DFT results

With ωB97M-V//ωB97X-D3(BJ), we obtain for the gas-phase ion-pair formation e⁻ + CHI3 → CHI2⁺ + I⁻ + e⁻ (remark: not checked against measurements) a thermochemical threshold energy at 0 K of 6.74 eV.

With transition-state theory on r²SCAN+rVV10, we obtain for the reaction MoCl5 → MoCl4* + Cl* at a full inhibitor layer of acetic acid (bound by AcOH → C2H3O2* + ½ H2; 7.6 per nm²) on bare Ru(0001) (1.57 nm² cell, gas at 10 Pa) (remark: not checked against measurements; a product has no bond to the surface, and might desorb; each molecule is taken to wait as the bound ion; the inhibitors move aside, over an unknown barrier; with estimated vibrations) a log10 of the reverse rate constant in s⁻¹ (400 °C) of 5.1.

Calculations on gaseous Mn(allyl)⁺ (sextet, cation of: (allyl)manganese) with PBE0-D3(BJ)//ωB97X-D3(BJ) (remark: the quartet is spin-contaminated, so the true gap may differ much) yield an electronic energy of the quartet relative to the sextet of 0.45 eV.

Calculations on the reaction Cl* + H* → HCl(g) (recombinative desorption) at the two atoms of one dimer (Ge-Cl and Ge-H) on Ge(001)-(2×1) with all other surface sites capped by H (slab model with a 2.56 nm² lateral cell) with r²SCAN+rVV10 (remark: this method missed its lab check on barriers; a lower path may exist; no saddle was found) yield an activation barrier of 2.12 eV.